{"formula": "hafnon (HfO₄Si)", "case": "P_Si-V_Hf, q = 0, S = 1/2, approximately C1 symmetry", "xc": "HSE06", "remark": "this charge is never the stable one", "net unpaired spin on all hafnium atoms combined [electrons]": -0.01, "net unpaired spin on all oxygen atoms combined [electrons]": 1.01, "net unpaired spin on all phosphorus atoms combined [electrons]": 0.00, "net unpaired spin on all silicon atoms combined [electrons]": -0.01}
{"formula": "low quartz (O₂Si)", "case": "Hf_Si-S_O, q = +1, S = 1/2, approximately C1 symmetry", "xc": "PBEsol on HSE06 geometries", "net unpaired spin on all hafnium atoms combined [electrons]": -0.01, "net unpaired spin on all oxygen atoms combined [electrons]": 0.19, "net unpaired spin on all sulfur atoms combined [electrons]": 0.81, "net unpaired spin on all silicon atoms combined [electrons]": 0.01}
{"formula": "monoclinic HfO₂", "case": "Ti_Hf-Liᵢ, net charge -1, spin quantum number 1, approx. C1 local symmetry", "xc": "DD-PBE0 on HSE06 geometries", "net unpaired spin on all hafnium atoms combined [electrons]": 0.11, "net unpaired spin on all lithium atoms combined [electrons]": 0.05, "net unpaired spin on all oxygen atoms combined [electrons]": 0.27, "net unpaired spin on all titanium atoms combined [electrons]": 1.57}
{"formula": "HfO₄Zr", "sg": "Pc, monoclinic", "case": "La_Hf-Y_Hf, polar orthorhombic phase, alternating Hf/Zr (001) layers, charge state -1, S = 1/2, approximately C1 symmetry", "xc": "r²SCAN on HSE06 geometries", "remark": "this charge is never the stable one", "net unpaired spin on all hafnium atoms combined [electrons]": -0.01, "net unpaired spin on all lanthanum atoms combined [electrons]": 0.04, "net unpaired spin on all oxygen atoms combined [electrons]": 0.98, "net unpaired spin on all yttrium atoms combined [electrons]": -0.01, "net unpaired spin on all zirconium atoms combined [electrons]": -0.01}